DFT results

Mg on Zn's site next to a vacancy of Zn in zinc-blende ZnS (space group F-43m) (in the lowest form on its migration path) was studied in HSE (remark: a rival form or path lies close; not checked against measurements), where its minimum principal component of the elastic dipole tensor, charge state -2, Fermi level at the valence band maximum (positive for expansion) equals -1.5 eV, its intermediate principal component of the defect elastic dipole in charge state -2, Fermi energy at the valence-band maximum, positive for a defect that expands the host equals -0.9 eV and its maximum eigenvalue of the elastic dipole tensor Pij for q = -2 and EF = E_VBM (positive = expansive) equals -0.7 eV.
Within DD-RSH-CAM, arsenic at the aluminum position in AlInP2 (space group P-4m2) is found to have a (2+/+) charge transition level above the VBM of 0.82 eV, a (2+/+) charge transition level below the CBM of 1.56 eV, a (+/0) charge transition level above the VBM of 1.16 eV, a (+/0) charge transition level below the CBM of 1.21 eV, a (0/-) charge transition level above the VBM of 2.12 eV and a (0/-) charge transition level below the CBM of 0.25 eV.
Zn2SnO4 (P4122) doped to 1.5×10²¹ cm⁻³ with Si on the Zn sublattice (6.25% of sites) (dopants: neutral and periodic, site neighbors: 4 O, lattice: undoped r2SCAN, site symmetry: 2, SOC: off) was studied in HSE06 on r²SCAN geometries (remark: not checked against measurements), where its calculated energy gap of the pure host crystal equals 3.226 eV.
Within r²SCAN, F on N's site next to Mn on Ga's site in wurtzite GaN (space group P63mc) (in its lowest form at each charge) (remark: one charge would lose its carrier to a band; not checked against measurements) is found to have a (+/-) charge transition level above the VBM of 2.39 eV, a pressure coefficient of the energy separation from the VBM up to the (+1/-1) level of -1 meV/GPa and a rate of change with pressure of EC − ET for the (+1/-1) level of 36 meV/GPa.
The lutetium-scandium pair (Lu_Hf–Sc_Hf) in monoclinic HfO2 (space group P21/c) (charge -1, spin 1/2, about C1 symmetry, nucleus: O with 2 Hf at 2.03 to 2.12 Å and 1 Sc at 2.06 Å, 2.73 Å from the atom with the most spin) was studied in HSE (remark: this charge is never the stable one), where its ¹⁷O principal hyperfine coupling constant (smallest in magnitude) equals -0.78 MHz, its intermediate-magnitude principal value of the ¹⁷O hyperfine tensor equals -1.17 MHz, its ¹⁷O principal hyperfine coupling constant (largest in magnitude) equals -30.1 MHz and its core spin-polarisation contribution to A_iso(¹⁷O) equals 8.11 MHz.
the gas-phase ligand exchange Cu(dmap)2 + SiH2Cl2 → CuH(dmap) + SiHCl2OCH(CH2N(CH3)2)(CH3) (dmap: 1-dimethylamino-2-propoxide) was studied in ωB97M-V//ωB97X-D3(BJ), where its κ_Eck at 100 °C for the highest-lying TS equals 1, its κ_Eck at 200 °C for the highest-lying TS equals 1, its κ_Eck at 300 °C for the highest-lying TS equals 1 and its κ_Eck at 400 °C for the highest-lying TS equals 1.
the reactant complex of the gas-phase ligand exchange Ir(cod)Cp + AlCl3 → Ir(cod)Cl + AlCpCl2 (singlet; cod: 1,5-cyclooctadiene) was studied in ωB97X-D3(BJ), where its iridium–carbon distance for the bond that the reaction cleaves equals 2.21 Å, its Mayer bond index of the Ir-C bond that the reaction cleaves equals 1.87, its aluminum–chlorine distance for the bond that the reaction cleaves equals 2.10 Å, its Mayer bond index of the Al-Cl bond that the reaction cleaves equals 1.16, its r(Ir–Cl) for the bond made in the reaction equals 5.15 Å and its Mayer bond index of the Ir-Cl bond that the reaction creates equals 0.00.
3 H added to a Si vacancy near the interface of a-SiO2 deposited on a-InGaZnO4 (1.8 Å into the a-SiO2 from interface 1) was studied in r²SCAN (remark: one site in one model; includes a wider rearrangement of the stack; not checked against measurements), where its binding energy of 3 H atoms relative to separate interstitials 4.1 Å into amorphous SiO2 (positive if bound), Fermi level at the amorphous InGaZnO4 valence-band edge equals 1.57 eV.